BiAgLi2F6 (R3) | optB88-vdW | calculated band gap 3.4 eV
AlGaHgS3Se (P1), -1% (010) biaxial strain | r2SCAN | energy relative to the unstrained cell 1.190 meV/atom | mean in-plane stress, positive in tension -0.815 GPa
W2Cu (P-3m1) | SevenNet-0 (machine-learned potential) | shear modulus (Hill average) 36.59 GPa | Young's modulus (Hill average) 104.7 GPa | elastic constant C11 351.8 GPa | elastic constant C12 231.7 GPa | elastic constant C13 153.3 GPa | elastic constant C33 505.1 GPa
AlSrSiP3 (P2_1) | BLYP | electron effective mass 0.74 electron masses
PbSr4Te4Se (Cm) | MACE-MPA-0 (machine-learned potential) | volume 36 Å³ per atom
Y2Si3Al3 (Pmmm) | MACE-MPA-0 (machine-learned potential) | bulk modulus 81 GPa
CdSiF6 (Fm-3m) | LDA (remark: doubtful) | hole mass (harmonic mean over directions) 3.617 m_e
SiSSe (Ima2) | LDA (remark: doubtful: it relaxed to a cell whose proportions differ from the given one's by over 8%; without LO-TO splitting) | highest zone-center phonon 582 cm⁻¹
RbCsGeBr3Cl (I4mm) | PBEsol | elastic Debye temperature 142.4 K
IrScLa (P4/nmm) | r2SCAN | resistivity times mean free path, ρλ (along c) 8.144 10⁻¹⁶ Ω m²
Ge3Si2C3 (Fmm2) | HISS | volume 13 Å³ per atom
Zr2TiNb6 (Fmmm), at 6 GPa | PBEsol | volume 18 Å³ per atom
Sr3AsCl3 (Pm-3m) | HSEsol | calculated band gap 2.4 eV
Sn2ZnMgSe3Te (Cm) | HSE12s | electron effective mass 0.22 electron masses
La8SeO3 (Cm) | r2SCAN | formation energy -1.7 eV per atom
La3MgN (Pm-3m), lattice fixed to that of MgY3N | r2SCAN | mean distance to the nearest neighbour 2.642 Å | mean distance from the La site to its 2 nearest neighbours 2.440 Å
TiZrTe4 (P2/m), ε_[001] = -1%, uniaxial | rVV10 (remark: doubtful) | density of states within about 0.2 eV of the Fermi level 0.380 states/eV per atom
ZnHg2Mg2Se5 (R3m) | PBEsol | lowest optical phonon at the zone centre (negative if imaginary) 17.55 cm⁻¹
Co2TaB4 (Immm) | r2SCAN+rVV10 | volume 8 Å³ per atom
In4As3Sb (Pmm2) | r2SCAN | lowest optical phonon at the zone centre (negative if imaginary) 43.46 cm⁻¹
CoHfGe2Si2 (R3m) | r2SCAN | calculated band gap 0.0 eV
CdRu2Al3 (P4/mmm) | PBEsol | density of states within about 0.2 eV of the Fermi level 0.266 states/eV per atom | shear modulus (Hill average) 77.63 GPa | Young's modulus (Hill average) 195.3 GPa | elastic constant C11 290.9 GPa | elastic constant C12 95.52 GPa | elastic constant C13 91.19 GPa
CdSiGeO5 (C2/c) | HSE06 (remark: without LO-TO splitting) | highest zone-center phonon 932 cm⁻¹
PdFeZr2 (P4/mmm) | HSEsol (remark: doubtful) | volume 18 Å³ per atom